Simulation summary

Task: estimate the DFT (r2SCAN) result for the Ca3 Pb13 Pd4 (1 1 0) surface (Pm-3n) (slab: large).
Answer: adsorption energy of H by r2SCAN 0.06 eV, adsorption energy of CO by r2SCAN -0.83 eV and adsorption energy of H less that of CO by r2SCAN 0.89 eV

Task: estimate the DFT (r2SCAN) result for Sc5Hf6N12 (C2/m).
Answer: adsorption energy of H by r2SCAN -0.34 eV

Task: estimate the DFT (r2SCAN) result for the Cu1 Mo3 Te4 (1 0 0) surface (P-1) (slab: large).
Answer: adsorption energy of H by r2SCAN 0.45 eV, adsorption energy of S by r2SCAN 0.20 eV and adsorption energy of H less that of S by r2SCAN 0.26 eV

Task: estimate the DFT (r2SCAN) result for the (001) surface of HfZrPd (P4/nmm) (slab: large).
Answer: adsorption energy of H by r2SCAN -0.29 eV

Q: What does DFT (r2SCAN) give for the Rh2 Te1 Zn1 (0 0 1) surface (P4/nmm) (slab: large)?
A: The adsorption energy of H by r2SCAN is -0.29 eV, the adsorption energy of OOH by r2SCAN is 4.86 eV and the adsorption energy of H less that of OOH by r2SCAN is -5.15 eV.

Q: What does DFT (r2SCAN) give for Pd5AuSn2 (Pbam) (slab: large)?
A: The adsorption energy of H by r2SCAN is -0.64 eV, the adsorption energy of S by r2SCAN is -0.82 eV and the adsorption energy of H less that of S by r2SCAN is 0.18 eV.

Q: What does DFT (r2SCAN) give for the Ga1 Ir4 Zn3 (1 1 0) surface (Im-3m)?
A: The adsorption energy of H by r2SCAN is -0.72 eV, the adsorption energy of OH by r2SCAN is 0.09 eV and the adsorption energy of H less that of OH by r2SCAN is -0.81 eV.

Q: What does DFT (r2SCAN) give for the Cu1 Pt2 Rh1 (1 0 2) surface (P4/mmm)?
A: The adsorption energy of H by r2SCAN is -0.56 eV, the adsorption energy of OOH by r2SCAN is 3.51 eV and the adsorption energy of H less that of OOH by r2SCAN is -4.06 eV.

Task: estimate the DFT (r2SCAN) result for the Cs2 Ni1 Pd29 S4 (0 0 1) surface (P1).
Answer: adsorption energy of H by r2SCAN -0.16 eV

Q: What does DFT (r2SCAN) give for the Ir1 Zn2 (0 0 1) surface (I4/mmm) (slab: large)?
A: The adsorption energy of H by r2SCAN is -0.02 eV.

Task: estimate the DFT (r2SCAN) result for the Ni2 Pb1 V1 (0 0 1) surface (I4/mmm) (slab: large).
Answer: adsorption energy of H by r2SCAN -0.38 eV, adsorption energy of OH by r2SCAN 0.66 eV and adsorption energy of H less that of OH by r2SCAN -1.04 eV

Task: estimate the DFT (r2SCAN) result for the Co6 Ga5 Zn1 (11-20) surface (P-3m1) (slab: large).
Answer: adsorption energy of H by r2SCAN -0.57 eV, adsorption energy of Cl by r2SCAN -1.42 eV and adsorption energy of H less that of Cl by r2SCAN 0.84 eV

Q: What does DFT (r2SCAN) give for the Ga1 Pt1 Se1 (1 0 0) surface (P213)?
A: The adsorption energy of H by r2SCAN is -0.12 eV.

Q: What does DFT (r2SCAN) give for the Au2 Co2 Ti4 Zn1 (0 0 1) surface (I4/mmm) (slab: large)?
A: The adsorption energy of H by r2SCAN is 0.02 eV, the adsorption energy of OH by r2SCAN is 0.07 eV and the adsorption energy of H less that of OH by r2SCAN is -0.06 eV.

Q: What does DFT (r2SCAN) give for the B1 Pt2 (0001) surface (P-3m1) (slab: large)?
A: The adsorption energy of H by r2SCAN is -0.44 eV, the adsorption energy of OOH by r2SCAN is 3.48 eV and the adsorption energy of H less that of OOH by r2SCAN is -3.92 eV.

Task: estimate the DFT (r2SCAN) result for the Al1 Ge1 Si4 Ti3 (0 0 1) surface (I41/amd).
Answer: adsorption energy of H by r2SCAN -0.20 eV